Calculated properties

Ru(0001) with one fcc-bound H atom per top-layer Ru atom, F atom (in C4HF6; bonded to C; F-C 1.34 Å; one of 4 alike) of reacted hexafluorobutadiene (turned into C4HF6 (with H from the slab, on Ru)), surface coverage 0.99 nm⁻² | r2SCAN+rVV10 (remark: other products may be lower) | height above the adsorbate-free surface's top heavy atom: 3.2 Å
monoclinic ZrO$_2$, Zr vacancy, q = -4, defect density 1×10²⁰ cm⁻³, without phonon-carrier scattering, orientational average | HSE06 (partly with r2SCAN force constants) + T-matrix and Boltzmann transport (remark: the same calculation in r2SCAN missed its lab check on dopants that give free carriers; the defect's scattering is probably a little low; the change in the bonds probably reaches beyond the atoms calculated; the host's anharmonic force constants fit less well than usual; a lower structure may have been missed; this charge state may not be the stable one) | lattice thermal conductivity at 300 K (free paths limited by boundaries to 20 nm): 3.88 W/(m K) | lattice thermal conductivity at 300 K (free paths limited by boundaries to 100 nm): 5.04 W/(m K) | lattice thermal conductivity at 300 K (free paths limited by boundaries to 1000 nm): 6.41 W/(m K)
the reaction WOF4* + H* → WOF3* + HF* on W(110) | harmonic transition-state theory on RPBE//rev-vdW-DF2 (remark: the saddle is only one stage's, and another may be higher; a lower path, on which other bonds change too, may exist; DFT didn't follow the whole path) | log10 of the forward rate constant in s⁻¹ (200 °C, per site at unit coverages): -9.6 | log10 of the forward rate constant in s⁻¹ (300 °C, per site at unit coverages): -5.6 | log10 of the forward rate constant in s⁻¹ (400 °C, per site at unit coverages): -2.8 | log10 of the backward rate constant in s⁻¹ (300 °C, per site at unit coverages): -1.0
an adlayer of atomic Si on Si-terminated TaSi2(10-12), 1.53 nm² cell | rev-vdW-DF2 (remark: not checked against measurements) | mean formation energy per adsorbate (0.7 per nm², against SiH4(g) and H2(g)): -0.34 eV | mean formation energy per adsorbate (3.9 per nm², against SiH4(g) and H2(g)): -0.45 eV | mean formation energy per adsorbate (5.9 per nm², against SiH4(g) and H2(g)): -0.38 eV | mean formation energy per adsorbate (7.9 per nm², against SiH4(g) and H2(g)): -0.32 eV | mean formation energy per adsorbate (13.8 per nm², against SiH4(g) and H2(g)): -0.15 eV